{"compound": "bare Al(111)", "system": "O atom (in C6MoO5; bonded to C; one of 5 alike) of reacted Mo(CO)6 (split into C6MoO5 (on Al) and O (on Al)), coverage 0.91 per nm²", "method": "RPBE ΔSCF on r2SCAN+rVV10 geometries", "remark": "its lab check passed, but had no case like this; other products may be lower", "O 1s BE (vs. EF, one-point calibration to experiment) [eV]": 532.70}
{"compound": "hydroxylated wurtzite ZnO(0001) with a bridging OH density of 5.6 × 10¹⁴ cm⁻²", "system": "surface O atom (bonded to Zn, and to C of the adsorbate; accepting an H bond from O; 0.7 Å above the adsorbate-free surface's top heavy atom) beside intact adsorbed Mo(CO)6, coverage 0.92 per nm²", "method": "PBEsol ΔSCF on r2SCAN+rVV10 geometries", "remark": "its lab check passed, but had no case like this; the slab has an unscreened polarization field; the slab's own field lowers the top's lines by roughly 0.2 eV against the substrate's; a bond of the surface opens", "O 1s binding energy (referenced to the vacuum level of the adsorbate-free surface, calibrated to one measured line) [eV]": 534.45, "O 1s CLS relative to the substrate component [eV]": 0.93}
{"compound": "Ru(0001)-(2×2) with 0.25 ML of O in hcp sites", "system": "surface O atom (bonded to 3 Ru, and to Mo of the adsorbate; 0.2 Å above the adsorbate-free surface's top heavy atom) beside intact adsorbed Mo(NtBu)2(NMe2)2, coverage 0.57 per nm²", "method": "r2SCAN ΔSCF on r2SCAN+rVV10 geometries", "remark": "its lab check passed, but had no case like this", "O 1s BE (vs. EF, one-point calibration to experiment) [eV]": 530.53}
{"compound": "(1-102) face of alpha-phase Al2O3, hydroxylated to 4.1 terminally bound and 4.1 bridge-bonded OH per nm²", "system": "surface O atom (bonded to 2 H and Al; donating an H bond to F, donating an H bond to O; 0.1 Å above the adsorbate-free surface's top heavy atom) beside reacted HF (split into F (on Al) and H (on O)), coverage 0.82 per nm²", "method": "HSE06 ΔSCF on r2SCAN+rVV10 geometries", "remark": "its lab check passed, but had no case like this; other products may be lower", "O 1s binding energy (referenced to the vacuum level of the adsorbate-free surface, calibrated to one measured line) [eV]": 538.45, "O 1s CLS relative to the substrate component [eV]": 2.69}
{"compound": "monoclinic HfO2(010) between Mo(110) electrodes with 5.6 more O per nm²", "system": "O atom (bonded to 3 Hf at 2.06 to 2.17 Å and 1 Mg at 2.28 Å; bonded to the added Mg; 4.4 Å into the monoclinic HfO2(010) from the electrode's outer plane) at Mg on Hf's site (3.2 Å into the monoclinic HfO2(010) from the electrode's outer plane) in a stack", "method": "r2SCAN ΔSCF", "remark": "atoms' shifts narrowly missed their lab check; one small model of the interface; the oxide's binding energies are probably too high", "Fermi-level-referenced O 1s binding energy (calibrated with one measured line) [eV]": 530.71}
{"compound": "α-cristobalite SiO2(101) surface with 4.9 single silanol groups per nm²", "system": "surface O atom (bonded to H and Si, and to Ga of the adsorbate; donating an H bond to O; 0.1 Å below the adsorbate-free surface's top heavy atom) beside the adsorbed product of the step O-GaEt2* + O3 → O-GaEt(OOOEt)* (earlier: GaEt3 binds at O-H and loses Et as C2H6), coverage 0.61 per nm²", "method": "PBEsol ΔSCF on r2SCAN+rVV10 geometries", "remark": "its lab check passed, but had no case like this; the product may have lower forms", "O 1s binding energy (referenced to the vacuum level of the adsorbate-free surface, calibrated to one measured line) [eV]": 539.28, "O 1s CLS relative to the substrate component [eV]": 1.33}
{"compound": "am-HfO2 with a surface OH concentration of 6.7 per nm²", "system": "O atom (bonded to H and Si, and to Hf of the surface; donating an H bond to O) of intact adsorbed SiMe3(OH), coverage 0.84 per nm²", "method": "r2SCAN ΔSCF on r2SCAN+rVV10 geometries", "remark": "its lab check passed, but had no case like this; one small patch, and a learned potential made the glass", "O 1s binding energy (referenced to the vacuum level of the adsorbate-free surface, calibrated to one measured line) [eV]": 536.89, "O 1s CLS relative to the substrate component [eV]": 2.54, "initial-state term of ΔEB(O 1s) relative to the substrate line [eV]": 1.26, "final-state contribution to the O 1s core-level shift relative to the substrate peak [eV]": 1.28}
{"compound": "bare cubic TaN(100), distorted", "system": "O atom (bonded to C and Si, and to Ta of the surface; O-C 1.43 Å, O-Si 1.84 Å, O-surface Ta 2.21 Å; one of 2 alike) of intact adsorbed Si(OEt)4, coverage 0.65 per nm²", "method": "PBEsol ΔSCF on r2SCAN+rVV10 geometries", "remark": "its lab check passed, but had no case like this; the thin slab distorts; the surface is metastable, as it has a lower form; the slab is probably too thin, so it may be 0.4 eV off; the hole is probably overscreened in this small cell", "O 1s BE (vs. EF, one-point calibration to experiment) [eV]": 532.99}
{"compound": "(111) surface of TiN with a full NH overlayer where the next nitrogen layer would lie", "system": "O atom (bonded to C) of intact adsorbed CO, coverage 1.08 per nm²", "method": "r2SCAN ΔSCF on r2SCAN+rVV10 geometries", "remark": "its lab check passed, but had no case like this; an idealized termination; a bond of the surface opens; the hole is probably overscreened in this small cell", "O 1s BE (vs. EF, one-point calibration to experiment) [eV]": 533.83}
{"compound": "clean (001)-oriented monoclinic ZrO2 surface", "system": "surface O atom (bonded to H and 2 Zr; 0.2 Å below the adsorbate-free surface's top heavy atom) beside reacted EtSH (split into C2H5S (on Zr) and H (on O)), coverage 0.93 per nm²", "method": "PBEsol ΔSCF on r2SCAN+rVV10 geometries", "remark": "its lab check passed, but had no case like this; the surface is metastable, as it has a lower form; other products may be lower", "O 1s binding energy (referenced to the vacuum level of the adsorbate-free surface, calibrated to one measured line) [eV]": 536.95, "O 1s CLS relative to the substrate component [eV]": 1.13}
{"compound": "(0001)-oriented hexagonal La2O3 with a hydroxylated surface carrying 10.0 OH sites per nm²", "system": "O atom (bonded to C; accepting 3 H bonds from O) of intact adsorbed hexafluoroacetylacetone (enol), coverage 0.83 per nm²", "method": "HSE06 ΔSCF on r2SCAN+rVV10 geometries", "remark": "its lab check passed, but had no case like this; one of several forms of this termination; the surface is metastable, as it has a lower form; a bond of the surface opens; a little less sure, as it converged slowly", "O 1s binding energy (referenced to the vacuum level of the adsorbate-free surface, calibrated to one measured line) [eV]": 534.59}
{"compound": "O-covered W(110) (0.50 ML, threefold sites, 2×1)", "system": "surface O atom (bonded to 2 W, and to Hf of the adsorbate; 0.5 Å above the adsorbate-free surface's top heavy atom) beside the adsorbed product of the step HfCl4 → HfCl3* + Cl*, coverage 0.88 per nm²", "method": "PBEsol ΔSCF on r2SCAN+rVV10 geometries", "remark": "its lab check passed, but had no case like this; the product may have lower forms", "O 1s BE (vs. EF, one-point calibration to experiment) [eV]": 530.95}